Computed values

compound	symmetry	case	method	remark	surface energy γ [J m-2]
Nb<sub>2</sub>PdSi<sub>2</sub>	P4/mbm	(100)-oriented surface, t<sub>film</sub> = 9.6 Å	r²SCAN+SOC	doubtful: it includes the strain energy of another functional's geometry	2.45
LuAu<sub>3</sub>	Pmmn	(100)-oriented surface, t<sub>film</sub> = 7.4 Å	WC	doubtful: it includes the strain energy of another functional's geometry	1.41
Au<sub>3</sub>InSb<sub>2</sub>	I4/mmm	(110)-oriented surface, t<sub>film</sub> = 11.2 Å	MACE-MPA-0 (machine-learned potential)	-	0.29
CdZn<sub>3</sub>S<sub>4</sub>	R3m	(11-20)-oriented surface, t<sub>film</sub> = 3.9 Å	DFT (PBEsol)	-	0.37
HfVGe	P4/nmm	(100)-oriented surface, t<sub>film</sub> = 7.3 Å	PET-MAD-S 1.6 (machine-learned potential)	-	2.50
IrRh<sub>4</sub>	R-3m	(10-11)-oriented surface, t<sub>film</sub> = 9.3 Å	DFT (r2SCAN)	-	2.68
Ga<sub>5</sub>NAs<sub>4</sub>	Imm2	(100)-oriented surface, t<sub>film</sub> = 5.8 Å	r²SCAN+SOC	doubtful: it includes the strain energy of another functional's geometry	0.70
PtBiS	P2<sub>1</sub>3	(001)-oriented surface, t<sub>film</sub> = 12.6 Å	MS-B86bl	doubtful: it includes the strain energy of another functional's geometry	0.33
Mg4Pt2PdAg	R-3m	(11-20) surface, 6.7 Å film	hybrid DFT (HSE06)	doubtful: it includes the strain energy of another functional's geometry	1.11
stannite CuZn2InS4	I-42m	(100) surface, 8.1 Å film	hybrid DFT (HSE06)	doubtful: it includes the strain energy of another functional's geometry	0.99
Zr8Cu	I4/mmm	(100) surface, 9.5 Å film	DFT (r2SCAN)	-	1.81
SrRuIrGa<sub>2</sub>	I-4m2	(100)-oriented surface, t<sub>film</sub> = 12.7 Å	DFT (r2SCAN)	-	1.51
MgZr<sub>2</sub>As<sub>2</sub>	P4/mbm	(100)-oriented surface, t<sub>film</sub> = 14.6 Å	DFT (r2SCAN)	-	1.56
TiNb4	C2/m	(001) surface, 8.3 Å film	DFT (PBEsol)	-	2.69
Ba2PtAl2	R-3m	(11-20) surface, 6.4 Å film	DFT-LDA	doubtful: it includes the strain energy of another functional's geometry	0.91
RbCrSe<sub>2</sub>	R3m	(11-20)-oriented surface, t<sub>film</sub> = 7.6 Å	PET-OMat-S (machine-learned potential)	-	0.33